Computed values

## Sc5Tl2N4 (P-3m1)
r²SCAN results
calculated bandgap: 0.00 eV

## CoYSi (Pnma)
r²SCAN results
largest local moment: 1.09 Bohr magnetons
μ_0M_s: 0.00 T
magnitude of the spin polarization at the Fermi level: 0.00 %
E(lowest non-FM order) − E(FM): -40 meV per magnetic atom

## GaInAs2 (Pmc2_1), (110) slab
r2SCAN+rVV10 results
surface formation energy: 0.64 J/m²

## TiAlRbO4 (I-4)
r2SCAN+rVV10 results
total magnetic moment per atom: 0.00 μ_B/atom

## OsLa2 (Pnma), (010) slab
r²SCAN results
remark: on (010), C next to La, H to La and Os
Ea(CH4(g) dissociative adsorption, r2SCAN): 0.66 eV
ETS(CH4 dissociation, r²SCAN): 0.66 eV
r2SCAN energy of CH4 fragments coadsorbed on neighboring sites: -0.64 eV

## PtAc2N3 (Immm), (001) slab
r2SCAN+rVV10 results
workfunction: 4.40 eV

## Ba3O(CO4) (I4/mcm), (112) surface
r²SCAN results
VBM depth below vacuum: 4.52 eV

## AlHf2N MAX phase
r2SCAN+rVV10 results
total magnetic moment per atom: 0.00 μ_B/atom